trigonal selenium (P3221), +1.6% uniaxial strain along [11-20] by optB88-vdW → total energy per atom referenced to zero strain 0.361 meV atom⁻¹, σ (uniaxial, tension positive) 0.271 GPa
ScTaPd6 (P4/mmm), +3% uniaxial strain along [110] by PBEsol → volume per atom 15.3 Å³/atom
niobium pentafluoride (NbF5) (I4/m) by PBE+D3(BJ) (remark: doubtful) → electron band mass 3.29 m0
strontium cobalt tungstate (Sr2CoWO6) (Fm-3m) by LDA → net magnetic moment μ 0.30 Bohr magnetons per atom
In4Sb3P (P-43m) by PBE → volume per atom 33.8 Å³/atom
titanium tungsten oxide (TiWO5) (I4mm), at 6 GPa by LDA → cell parameter a 5.081 Å, lattice parameter c 8.881 Å, mass density 4.514 g/cm³, smallest first-neighbour distance of titanium 1.811 Å, distance from titanium to the furthest atom in its first coordination sphere 1.850 Å, volumetric strain -4.139 %
MnRuCo2Ge2 (P-3m1) by PBE → computed electronic band gap 0.00 eV
InGaBSb3 (P3m1) by HSE06 → computed electronic band gap 0.00 eV
indium aluminum phosphide (InAl3P4) (P3m1), +1% biaxial strain in the (11-20) plane by PBEsol → computed Eg (direct) 1.567 eV
Au2GaAl3 (Pmmm), at 9 GPa by PBEsol (remark: doubtful: it relaxed to a cell whose proportions differ from the given one's by over 8%) → volume per atom 17.4 Å³/atom
diamond-cubic tin by LDA+SOC → density of states within about 0.2 eV of the Fermi energy 0.073 states/eV per atom
lead mercury telluride (Pb3Hg2Te5) (C2/m), +1.2% biaxial strain in the (100) plane by PBEsol → volume per atom 30.9 Å³/atom